compound, symmetry, functional, energy relative to the P2 structure [meV/atom]
SnGe, F-43m, AM05, -78.88